## the reaction Ti(CH3CH(CH3)O)N* + H* → TiN* + CH3CH(CH3)OH* on N/Ti-terminated TiN(100)
rev-vdW-DF2 results
remark: this method puts whole depositions too far uphill
reaction energy for separately adsorbed reactants and products: 1.39 eV

## gas-phase reaction GaMe2(SMe) → GaMe2 + SMe
CCSD(T)//PBE0-D3(BJ) results
remark: not checked against measurements
bond dissociation energy at 298 K (as an enthalpy): 352.3 kJ/mol

## H3PO4-assisted hydrolysis of the Si–N bond in the silicon nitride cluster model Si(NHSiH3)2F-NHSiH3 in aqueous solution, extra explicit waters: 3, etchant: 1 M, mechanism: associative
PBE0-D3(BJ)/SMD//B3LYP-D4 results
remark: this method missed its lab check
Gibbs energy change ΔG for forming the prereaction complex from the separated reactants at 25 °C: 20.9 kJ/mol
Gibbs free energy of the first intermediate (adduct) relative to the separated reactants at 25 °C: 31.6 kJ/mol
Gibbs free energy of TS2 (2 H transfers) relative to the separated reactants at 25 °C: 32.8 kJ/mol
Gibbs free energy of the second intermediate (adduct) relative to the separated reactants at 25 °C: 7.9 kJ/mol
TS3 free energy referenced to the free reactants (H transfer, 25 °C): 26.9 kJ/mol
relative Gibbs energy of intermediate 3 (adduct, 25 °C, separated reactants = 0): 10.0 kJ/mol

## free pair of neutral strontium and ruthenium atoms, lowest electronic state found, classical scattering, repulsive part of the potential, vs. center-of-mass energy
scalar-relativistic r2SCAN results
remark: not checked against measurements
σ_MT(E = 100 eV): 4.53 Å²
σ_MT(E = 300 eV): 3.00 Å²
σ_MT(E = 1000 eV): 1.70 Å²
σ_MT(E = 3000 eV): 0.888 Å²

## amorphous In-Zn-O with In:Zn = 1:2, O atom (neighbours Zn at 2.00 Å (which has 4 O), Zn at 2.07 Å (4 O), In at 2.13 Å (3 O), In at 2.22 Å (5 O); 5.96 Å from the defect) at an O vacancy holding one H (charge 0; as H on metal; the missing O was bonded to 4 Zn; nearest metals Zn at 1.7 Å, Zn at 1.8 Å, Zn at 2.3 Å, Zn at 3.2 Å and Zn at 3.4 Å)
r2SCAN results
remark: a learned potential made the glass; this form is never the stable one in HSE06
s contribution to the local spin moment in the PAW sphere: 0.005 electrons
spin-up minus spin-down p occupancy of the atom's PAW sphere: 0.060 electrons

## otherwise H-passivated Si(001)-2×1 surface, reaction SiHCl(g) → SiHCl* (addition to dangling bonds; the Si atom bridges the two sites) at the two atoms of one dimer (bare Ge and bare Ge), 2.36 nm² surface cell
RPBE//r2SCAN+rVV10 results
remark: r2SCAN+rVV10 missed its lab check on barriers; a barrierless path may exist
surface reaction barrier from the adsorbed reactant, E_act: 0.16 eV
transition-state energy relative to the separated reactants: -1.02 eV

## Se substituting for S in free-standing monolayer 1T-SnS2
HSE06 results
remark: the defect holds the carrier little better than the perfect sheet does; a charge is only barely stable; such values missed their lab check
(0/2+) thermodynamic transition level above the valence band edge: 0.16 eV
(0/2+) thermodynamic transition level below the conduction band edge: 2.36 eV
absolute (+2/0) transition level (vacuum level = 0): -7.28 eV

## the aqueous cleavage of the Al-O bond of Al(OH)2(H2O)-OAl(OH)2(H2O) (a cluster model of Al2O3) by acetic acid, 3 further explicit waters, etchant at 1 mol/L, a path on which the metal first binds the new group
r2SCAN-D4/SMD//B3LYP-D4 results
remark: this method missed its lab check; the change with temperature is unreliable; the metal has fewer neighbors than in many solids, so may react far more easily than its film; the metal may hold too few waters; ωB97M-V's barriers on metals are below measured ones; forms with a further bridge, which can be much lower, were left out
common logarithm of the transition-state theory (TST) rate per bond per second in 1 molar etchant at 80 °C: 5.1

## orthorhombic Pca2₁ ZrO2, single-domain (001) epitaxial film at +1% in-plane biaxial strain, 1 ∥ long axis, 3 ∥ polarization defined relative to the fluorite phase
LDA results
remark: not checked against measurements
piezoelectric strain coefficient d33,f of a clamped thin film, normal to the film plane: -5.80 pm/V

## pristine Ru(0001), reaction HfCp(NMe2)3 → C11H22HfN3* + H* (by C-H scission; HfCp(NMe2)3 = (cyclopentadienyl)tris(dimethylamido)hafnium) at a full inhibitor layer of bis(dimethylamino)dimethylsilane (bound by SiMe2(NMe2)2 → SiC6H17N2* + ½ H2; 1.9 per nm²), 1.57 nm² supercell, gas pressure 10 Pa
transition-state theory on optB88-vdW//r2SCAN+rVV10 results
remark: not checked against measurements; an unconfirmed saddle; assumes that the H is carried off; the inhibitors move aside, over an unknown barrier; with estimated vibrations
base-10 logarithm of the per-site net rate in s⁻¹ at 150 °C, assuming no competing reactions: -8.8
base-10 logarithm of the per-site net rate in s⁻¹ at 250 °C, assuming no competing reactions: -8.4
base-10 logarithm of the per-site net rate in s⁻¹ at 350 °C, assuming no competing reactions: -8.2

## an isolated pair of neutral P and Y atoms, lowest electronic state found, relative to the separate atoms
scalar-relativistic MP2 results
remark: not checked against measurements
interatomic potential at 0.25 Å: 6621.4 eV
interatomic potential at 0.3 Å: 4315.3 eV
interatomic potential at 0.35 Å: 2975.2 eV
interatomic potential at 0.4 Å: 2147.7 eV
interatomic potential at 0.45 Å: 1578.9 eV
interatomic potential at 0.5 Å: 1155.4 eV

## (0001) surface of rhenium carrying 1.0 Br per nm² on the terrace, etch step *Re + *Br → ReBr(g) (the Re is an adatom, and takes Br from the terrace), 1.05 nm² surface cell
rev-vdW-DF2//r2SCAN+rVV10 results
remark: not checked against measurements
kinetic barrier: 0.49 eV
E_a,rev (from an intermediate): 0.15 eV

## an antiparallel bilayer of GaS on H-MoTe2 sliding from AbA BaaB to AbA CbbC stacking, sites lettered from the bottom, anions in capitals, strained to a common lattice
r2SCAN+rVV10 results
remark: not checked against measurements
sliding barrier (out of AbA BaaB stacking): 20.34 meV per unit cell
sliding barrier per area (out of AbA BaaB stacking): 1.857 meV/Å²
sliding barrier (out of AbA CbbC stacking): 6.87 meV per unit cell

## an antiparallel bilayer of PtS2 in AbC AcB stacking, at +2% biaxial strain, sites lettered from the bottom, anions in capitals
r2SCAN+rVV10 results
remark: not checked against measurements
valence band edge E_v relative to the upper vacuum level (at fractional position 0.25 along the line from Γ to K): -6.085 eV
layer-resolved VBM weight (layer 1, numbered bottom to top): 54 %
layer-resolved VBM weight (layer 2, numbered bottom to top): 46 %
conduction band edge position E_c relative to the upper vacuum level, at 0.50 of the way from the zone center to M: -4.856 eV
proportion of the conduction-band-edge state localised in layer 1 from the bottom: 41 %
proportion of the conduction-band-edge state localised in layer 2 from the bottom: 59 %

## GaInZnO4 [R3m], Au(In)
DD-RSH-CAM results
zero-phonon line energy E_ZPL for capture of an electron by the defect with charge +2: 2.35 eV
reorganisation energy λ for electron capture by a centre of charge +2: 1.44 eV
mean phonon energy E_ph for capture of an electron by the +2 charge state: 68 meV
lower bound on the HR factor for electron capture at charge +2: 21.3
classical barrier for nonradiative electron capture in the +2 charge state: 0.14 eV
peak photon energy emitted if electron capture by the +2 charge state is radiative: 0.91 eV

## IrO2 [P42/mnm], F migration by the interstitial mechanism, in the slowest direction, within the (001) plane
RPBE + harmonic transition-state theory on rescaled r2SCAN geometries and vibrations results
remark: not checked against measurements; most of the impurity would be trapped at vacancies, so a measured diffusivity would be lower
base-10 logarithm of the diffusivity D (m²/s) at 100 °C: -30.5
base-10 logarithm of the diffusivity D (m²/s) at 400 °C: -19.6
base-10 logarithm of the diffusivity D (m²/s) at 800 °C: -14.6
diffusion activation energy Q (from the slope of the Arrhenius plot at 400 °C): 1.81 eV
base-10 logarithm of the Arrhenius prefactor for diffusion in m²/s at 400 °C: -6.1

## free pair of neutral tellurium and iodine atoms, spin treatment: unrestricted, state: lowest found
scalar-relativistic r2SCAN results
number of excess majority-spin electrons at a distance of 0.35 Å: 3
number of excess majority-spin electrons at a distance of 0.4 Å: 3
number of excess majority-spin electrons at a distance of 0.45 Å: 1
number of excess majority-spin electrons at a distance of 0.5 Å: 1
number of excess majority-spin electrons at a distance of 0.6 Å: 3
number of excess majority-spin electrons at a distance of 0.7 Å: 3

## Si(111) surface with each topmost Si atom bonded to one H atom, etch step (*Si)Si(OH)3 + H2O(g) → *SiH + Si(OH)4(g) (H2O breaking the last Si-Si back bond; once the site has reacted with 2 H2O), 1.15 nm² surface cell
rev-vdW-DF2//r2SCAN+rVV10 results
remark: r2SCAN+rVV10 missed its lab check on barriers; may include the relief of strain in an etched pit
reverse barrier from the adsorbed products: 2.52 eV

## 4H-SiC [P63mc], interstitial C, 4H polytype, charge +1, spin 1/2, about C1 symmetry, nucleus: C with 1 C at 1.31 Å and 2 Si at 1.82 to 1.83 Å, part of the defect and with the most spin
r2SCAN on HSE06 geometries results
spin density integrated over the atom's Voronoi cell: 0.460 electrons

## reaction MoO2(acac)2(g) + 7/4 CO(g) → Mo(s) + 7/4 CH3CHCHC(CH3)O(g) + 3 CO2(g), acac: acetylacetonate
ωB97M-V with measured sublimation enthalpies results
remark: this method missed its lab check
Δ_rH(298 K): -0.77 eV

## gaseous W(CO)(N2), name: carbonyl(dinitrogen)tungsten
B2GP-PLYP-D3(BJ)//ωB97X-D3(BJ) results
remark: not checked against measurements; a ground state's spin is unsure
vertical ionization energy: 6.63 eV
AIE: 6.49 eV
adiabatic electron affinity (AEA): 1.99 eV

## amorphous SiO2 surface with an OH density of 4.1 nm⁻², reaction O-H* + MoCl5 → O-MoCl4* + HCl at a full inhibitor layer of ethanol (bound by EtOH + OH* → C2H5O* + H2O; 3.4 per nm²), less one molecule per cell,, 1.45 nm² supercell, gas pressure 10 Pa
transition-state theory on optB88-vdW//r2SCAN+rVV10 results
remark: not checked against measurements; from a constrained structure, not a true saddle; one patch of a glass that a learned potential made; the slab has a lower form; with estimated vibrations
Arrhenius activation energy at 400 °C, relative to the adsorbed state: 0.71 eV
log10(k/s⁻¹) from the adsorbed state at 400 °C: 7.9
log10 of the reaction probability at 400 °C: -1.4

## rupture of the Si–N bond of Si(OH)3-NH2 (a model cluster for silicon nitride) by a water molecule with the aid of ethane-1,2-diamine in aqueous solution, extra explicit waters: 3, etchant: 1 M, mechanism: associative
PBE0-D3(BJ)/SMD//B3LYP-D4 results
remark: this method missed its lab check
Gibbs energy change ΔG for forming the prereaction complex from the separated reactants at 25 °C: -2.6 kJ/mol
relative Gibbs energy of TS1 (Si-O bond forming and H transfer, 25 °C, separated reactants taken as zero): 39.3 kJ/mol
Gibbs free energy of the first intermediate (adduct) relative to the separated reactants at 25 °C: 6.4 kJ/mol
Gibbs free energy of the second intermediate (adduct) relative to the separated reactants at 25 °C: -11.1 kJ/mol
free energy at 25 °C of the third activated complex (cleavage of the Si-N bond) with the separated reactants taken as zero: 6.0 kJ/mol
Gibbs free energy of the product complex relative to the separated reactants at 25 °C: -45.8 kJ/mol

## free pair of neutral sodium and iron atoms, state: lowest found, energy reference: free atoms
scalar-relativistic LDA results
remark: not checked against measurements
interatomic potential at 1.6 Å: 2.814 eV
interatomic potential at 1.8 Å: 0.669 eV
interatomic potential at 2 Å: -0.410 eV
interatomic potential at 2.2 Å: -0.951 eV
interatomic potential at 2.4 Å: -1.176 eV

## one Al atom on free-standing monolayer 1H-MoSe2 with a vacancy of one Mo and three of its Se neighbours (cut from the upper face)
rev-vdW-DF2 on r2SCAN+rVV10 geometries results
remark: not checked against measurements; leaving the opening costs more; this method shows no barrier at that structure
crossing barrier from the lower face to the upper face, with the landed adatom as initial state: -0.03 eV

## β-Si3N4(0001) surface bearing 6.0 OH and 6.0 NH per nm², with adsorbed HfCl4, 0.67 intact molecules per nm²
rev-vdW-DF2//r2SCAN+rVV10 results
remark: not checked against measurements; the surface is metastable, as it has a lower form; a bond of the surface opens
E_ads (negative for stable adsorption): -1.21 eV

## 4H-SiC:Ga (P63mc, [Ga] = 1.3×10²¹ cm⁻³, 2.78% of C sites), neutral dopant in a periodic supercell, hexagonal site with 4 Si neighbors, undoped r2SCAN lattice parameters, 3m site symmetry, without SOC
r2SCAN results
remark: not checked against measurements; another form is close in energy, and other methods may prefer it; the valence band edge is ill-defined
doping-induced valence-band-edge shift ΔE_v for the lowest split component (majority spin): -0.191 eV
spectral weight, lowest split VBM level (majority spin): 75 %
majority-spin VB edge shift (doped − undoped), second-lowest split level: 1.280 eV
majority-spin spectral weight of the second-lowest level of the split valence band edge: 19 %

## gas-phase dissociative ionization e⁻ + Ir(acac)(chd) → Ir(acac) + chd⁺ + 2 e⁻, acac: acetylacetonato, chd: 1,3-cyclohexadiene
r2SCAN-D4//ωB97X-D3(BJ) results
remark: not checked against measurements
thermochemical threshold E_th(0 K): 12.09 eV

## an extra In atom in organosilicate glass (SiCOH) with two methyl groups to three Si, charge +2, mean over cells' lowest sites
r2SCAN results
remark: the glass is a bond-switching model
Bader partial charge of indium: 1.46 e
total magnetic moment: 1 μ_B

## gaseous Cu(OH)2, name: dihydroxocopper
ωB97M-V//ωB97X-D3(BJ) results
remark: not checked against measurements; spin-contaminated
vertical ionization energy: 10.53 eV

## gaseous LaCp2Br
PBE0-D3(BJ) results
total dipole moment: 3.67 D
highest occupied molecular orbital (HOMO) energy: -6.78 eV
calculated HOMO-LUMO separation: 5.02 eV
E_ZPVE: 439.7 kJ/mol
molar entropy under standard conditions of pressure, 298 K: 484 J/(mol K)
harmonic ν̃ of the most intense IR band: 793 1/cm

## Rh6SrAs4 [P-6m2], crystal structure from r2SCAN
LAK results
areal ballistic conductance for transport normal to the (0001) plane: 0.410 ×10¹⁵ S/m²
areal ballistic conductance for transport normal to the (10-10) plane: 0.385 ×10¹⁵ S/m²
areal ballistic conductance for transport normal to the (11-20) plane: 0.394 ×10¹⁵ S/m²
areal ballistic conductance for transport normal to the (10-11) plane: 0.398 ×10¹⁵ S/m²